Simulation summary

When a (1 1 0)-oriented MgY$_{5}$Sc$_{4}$ surface (P4/mmm) (4.9 Å thick) is calculated with WC, the calculated E$_{g}$ is 0.00 eV.
When a (1 1 0)-oriented Ta$_{5}$Ru$_{3}$ surface (P4/mmm) (4.5 Å thick) is calculated with r2SCAN, the calculated E$_{g}$ is 0.00 eV.
We ran HSE06 on Nb$_{4}$SiBi$_{2}$ (I4/mcm) and found that its calculated E$_{g}$ is 0.00 eV.
When a (1 0 0)-oriented Co$_{2}$PtSi$_{2}$ surface (P4/mbm) (9.9 Å thick) is calculated with LDA, the calculated E$_{g}$ is 0.00 eV.
When the (110) surface of ZrAu2Ga (Fm-3m) (11.6 Å film) is calculated with HSE06, the calculated E$_{g}$ is 0.00 eV.
When a (1 0 0)-oriented Ag$_{2}$S$_{3}$ surface (Fdd2) (15.0 Å thick) is calculated with r2SCAN, the calculated E$_{g}$ is 1.17 eV.
When Ag$_{2}$AlF$_{5}$ (I4mm) is calculated with DD-r2SCANH, the calculated E$_{g}$ is 5.30 eV.
When FeSeO$_{4}$ (Pmn2$_{1}$) is calculated with HSE12s (remark: not the ground state), the calculated E$_{g}$ is 3.54 eV.
We ran HSE06 on SmCoSb$_{2}$ (P4/nmm) and found that its calculated E$_{g}$ is 0.00 eV.
We ran PBEsol+DMFT on AgCo$_{2}$NiF$_{8}$ (Cmmm) (remark: not the ground state) and found that its calculated E$_{g}$ is 0.00 eV.
We ran vdW-DF3-opt1 on a (1 0 0)-oriented BaCaZnBi$_{2}$ surface (Cmc2$_{1}$) (7.1 Å thick) and found that its calculated E$_{g}$ is 0.31 eV.
We ran HISS on a (1 1 0)-oriented Sc$_{5}$Ru$_{4}$Ga surface (P4/mmm) (9.1 Å thick) and found that its calculated E$_{g}$ is 0.00 eV.
We ran HSE06 on Ta$_{2}$WO$_{6}$ (P4$_{2}$/mnm) (remark: doubtful) and found that its calculated E$_{g}$ is 0.26 eV.
When a (1 1 0)-oriented AgSn$_{4}$Se$_{5}$ surface (I4/m) (13.0 Å thick) is calculated with r2SCAN-L, the calculated E$_{g}$ is 0.00 eV.
We ran MVS on LaCoSi3 (I4mm) and found that its calculated E$_{g}$ is 0.00 eV.
We ran PBEsol on a (001) film of CaSn$_{2}$Te$_{3}$ (~13 Å thick ({110} of the parent cubic lattice)) and found that its calculated E$_{g}$ is 0.17 eV.
We ran SCAN+rVV10 on Bi$_{2}$SeO$_{6}$ (Ccce) and found that its calculated E$_{g}$ is 2.59 eV.
We ran r2SCAN on a (110) film of AuAg$_{8}$ (slab thickness ca. 12 Å, Miller indices {100} in the underlying cubic lattice, Cd substitution at the outermost Ag positions) and found that its calculated E$_{g}$ is 0.00 eV.
We ran optB88-vdW on a (11-20)-oriented VCoSi surface (P6$_{3}$mc) (3.9 Å thick) and found that its calculated E$_{g}$ is 0.00 eV.
We ran mBJ on InGa$_{2}$Al$_{3}$P$_{6}$ (R3) and found that its calculated E$_{g}$ is 2.33 eV.
When a (1 1 1)-oriented VRu$_{3}$ surface (Pm-3m) (6.5 Å thick) is calculated with HSE06, the calculated E$_{g}$ is 0.00 eV.
When the (110) surface of Sr3CaZn2 (P4mm) (8.1 Å film) is calculated with r2SCAN, the calculated E$_{g}$ is 0.00 eV.
We ran HSE06 on a (010) film of Bi$_{2}$InSbTe$_{6}$ (slab thickness of about 10 Å, indexed in the ordered cell, Sb atoms nearest the surface replaced with Ga) and found that its calculated E$_{g}$ is 0.00 eV.
We ran HSE06 on a (0 0 1)-oriented CaAuAl$_{2}$ surface (Cmcm) (3.5 Å thick) and found that its calculated E$_{g}$ is 0.00 eV.